First-principles data

lead hafnium tin oxide (Pb2HfSnO6) (R3m, No. 160) was studied in SevenNet-l3i5 (machine-learned potential), where its Hill-averaged shear modulus G_H equals 63.89 GPa, its modulus of elasticity (Hill average) equals 162.6 GPa, its elastic constant C11 equals 222.0 GPa, its elastic constant C12 equals 83.90 GPa, its elastic constant C13 equals 69.10 GPa and its elastic constant C33 equals 188.0 GPa. Pd6GeSi2 (P-62m, No. 189) was studied in MACE-MPA-0 (machine-learned potential), where its Hill-averaged shear modulus G_H equals 42.68 GPa, its modulus of elasticity (Hill average) equals 118.0 GPa, its elastic constant C11 equals 222.1 GPa, its elastic constant C12 equals 154.7 GPa, its elastic constant C13 equals 151.6 GPa and its elastic constant C33 equals 167.7 GPa. Sc4AgPb (P-6m2) was studied in SevenNet-0 (machine-learned potential), where its Hill-averaged shear modulus G_H equals 8.49 GPa, its modulus of elasticity (Hill average) equals 24.49 GPa, its elastic constant C11 equals 84.91 GPa, its elastic constant C12 equals 79.09 GPa, its elastic constant C13 equals 48.24 GPa and its elastic constant C33 equals 109.5 GPa. Within MACE-MPA-0 (machine-learned potential), ScNi6AsP3 (P-6m2, No. 187) is found to have a Hill-averaged shear modulus G_H of 58.47 GPa and a modulus of elasticity (Hill average) of 156.1 GPa.